| formula | space group | theory | remark | energy of mixing ΔE_mix (reference states: Hf2Cu2GeSiSb2 and Hf2Cu2GeSiBi2, both in space group P-4m2) [meV atom⁻¹] |
|---|---|---|---|---|
| orthorhombic Hf4Cu4Ge2Si2BiSb3 | Fmm2 | LDA+SOC | doubtful: it includes the strain energy of another functional's geometry | 2.009 |